| Formula | Symmetry | Case | Functional | Remark | Result |
|---|---|---|---|---|---|
| TiInF6 | R-3m | - | PBEsol | doubtful | volume 12.3 A^3/atom |
| triclinic Au2InSb | P-1 | - | optB88-vdW | doubtful: it includes the strain energy of another functional's geometry | ΔE vs. Pm order 1.339 meV atom⁻¹ |
| tetragonal MgMnGe | P4/nmm | - | WC | - | calculated band gap Eg 0.00 eV |
| monoclinic Ca2Ta2O7 | C2/m | - | PBEsol | - | calculated minimum vertical band gap 4.666 eV |
| orthorhombic Cu2MgCl4 | Aem2 | 1.5 GPa | r²SCAN | doubtful: this method may have relaxed the cell to another structure than the given one | electron effective mass 0.37 m0 |
| Rb2MgMnF6 | P4/mmm | +1% biaxial strain in the (001) plane | r²SCAN | not the ground state | net magnetic moment μ 0.50 μB/atom |
| trigonal Nb5Mo4 | P-3m1 | - | PBEsol | - | DOS within ~0.2 eV of EF 0.602 states/eV per atom; GH 83.08 GPa; Hill-averaged Young's modulus 222.0 GPa; Poisson's ratio (Voigt–Reuss–Hill average) 0.336; longitudinal sound speed in the polycrystalline material 5.936 km/s; vt (polycrystal) 2.951 km/s |
| orthorhombic HfIrSi | Pnma | - | vdW-DF2 | without LO-TO splitting | top zone-centre optical mode 361 cm^-1 |